DFT results

Within r²SCAN+DMFT at 600 K with J = 1.2 eV and a fixed double counting, paramagnetic, from the conductivity under 0.5 eV, Mn2CoB2 (space group Cmmm) (j: 1.2, double counting: fixed, bands: r2scan, kelvin: 600, wavelength: 5000) is found to have a plasma energy of the conductivity under 0.5 eV by DMFT of 3.69 eV. ZrFe6Ge4 (space group R-3m) was studied in r²SCAN+DMFT at 600 K with a fixed double counting, paramagnetic, from the conductivity under 0.5 eV, where its plasma energy of the conductivity under 0.5 eV by DMFT equals 3.93 eV. Within r²SCAN+DMFT at 600 K with no U on the anions, paramagnetic, from the conductivity under 0.5 eV, IrVO5 (space group Pnma) (double counting: following, kelvin: 600, wavelength: 365) is found to have a plasma energy of the conductivity under 0.5 eV by DMFT of 2.65 eV. Ti4ZnN2 (space group Cmcm) was studied in r²SCAN+DMFT at 600 K with no U on the anions, paramagnetic, from the conductivity under 0.5 eV, where its plasma energy of the conductivity under 0.5 eV by DMFT equals 3.57 eV. Heusler Co2MnSi (space group Fm-3m) (double counting: fixed, bands: r2scan, kelvin: 600, wavelength: 5000) was studied in r²SCAN+DMFT at 600 K with a fixed double counting, paramagnetic, from the conductivity under 0.5 eV, where its plasma energy of the conductivity under 0.5 eV by DMFT equals 3.30 eV. Ti2ZnN (space group Cmcm) was studied in r²SCAN+DMFT at 600 K with no U on the anions, paramagnetic, from the conductivity under 0.5 eV, where its plasma energy of the conductivity under 0.5 eV by DMFT equals 3.65 eV. Within r²SCAN+DMFT at 600 K with a fixed double counting, paramagnetic, from the conductivity under 0.5 eV, B2 CoAl (space group Pm-3m) (double counting: fixed, bands: r2scan, kelvin: 600, wavelength: 5000) is found to have a plasma energy of the conductivity under 0.5 eV by DMFT of 4.04 eV. Within r²SCAN+DMFT at 600 K with a fixed double counting, paramagnetic, from the conductivity under 0.5 eV, Mn5Co6Si (space group Immm) is found to have a plasma energy of the conductivity under 0.5 eV by DMFT of 3.85 eV. tetragonal CuCr2O4 (space group I4_1/amd) (double counting: fixed, kelvin: 600, wavelength: 200) was studied in r²SCAN+DMFT at 600 K with no U on the anions and a fixed double counting, paramagnetic, from the conductivity under 0.5 eV (remark: as a metal, which may be false), where its plasma energy of the conductivity under 0.5 eV by DMFT equals 1.97 eV. MgFe2 (space group Fd-3m) (double counting: fixed, bands: r2scan, kelvin: 600, wavelength: 5000) was studied in r²SCAN+DMFT at 600 K with a fixed double counting, paramagnetic, from the conductivity under 0.5 eV, where its plasma energy of the conductivity under 0.5 eV by DMFT equals 4.66 eV. Dy2Fe3Ni (space group R-3m) was studied in r²SCAN+DMFT at 600 K with a fixed double counting, paramagnetic, from the conductivity under 0.5 eV, where its plasma energy of the conductivity under 0.5 eV by DMFT equals 4.31 eV. MAX-phase Ti2AlN was studied in r²SCAN+DMFT at 600 K with no U on the anions, paramagnetic, from the conductivity under 0.5 eV, where its plasma energy of the conductivity under 0.5 eV by DMFT equals 4.09 eV. Mn3Al4 (space group Immm) was studied in r²SCAN+DMFT at 600 K with a fixed double counting, paramagnetic, from the conductivity under 0.5 eV, where its plasma energy of the conductivity under 0.5 eV by DMFT equals 3.42 eV. Within r²SCAN+DMFT at 600 K with no U on the anions, paramagnetic, from the conductivity under 0.5 eV, epsilon-TiO is found to have a plasma energy of the conductivity under 0.5 eV by DMFT of 1.79 eV. HoFe6Ga6 (space group Immm) was studied in r²SCAN+DMFT at 600 K with a fixed double counting, paramagnetic, from the conductivity under 0.5 eV, where its plasma energy of the conductivity under 0.5 eV by DMFT equals 3.84 eV. Ti4PN3 (space group P6_3/mmc) was studied in r²SCAN+DMFT at 600 K with no U on the anions, paramagnetic, from the conductivity under 0.5 eV, where its plasma energy of the conductivity under 0.5 eV by DMFT equals 4.29 eV. Within r²SCAN+DMFT at 600 K with a fixed double counting, paramagnetic, from the conductivity under 0.5 eV, ZrCoGa (space group P-62m) is found to have a plasma energy of the conductivity under 0.5 eV by DMFT of 3.60 eV. Within r²SCAN+DMFT at 600 K with a U on the anions, paramagnetic, from the conductivity under 0.5 eV, LiNbO3-type PbNiO3 (double counting: following, bands: r2scan, kelvin: 600, wavelength: 5000) is found to have a plasma energy of the conductivity under 0.5 eV by DMFT of 0.79 eV. Ti3NbIn2N2 (space group P3m1) was studied in r²SCAN+DMFT at 600 K with no U on the anions, paramagnetic, from the conductivity under 0.5 eV, where its plasma energy of the conductivity under 0.5 eV by DMFT equals 4.09 eV. ScTi5N6 (space group C2/m) was studied in r²SCAN+DMFT at 600 K with no U on the anions, paramagnetic, from the conductivity under 0.5 eV, where its plasma energy of the conductivity under 0.5 eV by DMFT equals 6.55 eV. MnFe4Si3 (space group Im-3m) (double counting: fixed, bands: r2scan, kelvin: 600, wavelength: 5000) was studied in r²SCAN+DMFT at 600 K with a fixed double counting, paramagnetic, from the conductivity under 0.5 eV, where its plasma energy of the conductivity under 0.5 eV by DMFT equals 2.30 eV. Within r²SCAN+DMFT at 600 K with a fixed double counting, paramagnetic, from the conductivity under 0.5 eV, Fe3Ga4 (space group C2/m) is found to have a plasma energy of the conductivity under 0.5 eV by DMFT of 3.33 eV. Sc2Ti2N3 (space group I4/mmm) (double counting: following, bands: r2scan, kelvin: 600, wavelength: 633) was studied in r²SCAN+DMFT at 600 K with no U on the anions, paramagnetic, from the conductivity under 0.5 eV, where its plasma energy of the conductivity under 0.5 eV by DMFT equals 3.81 eV. Within r²SCAN+DMFT at 600 K with no U on the anions, paramagnetic, from the conductivity under 0.5 eV, MgTi3N4 (space group Cmmm) is found to have a plasma energy of the conductivity under 0.5 eV by DMFT of 5.10 eV.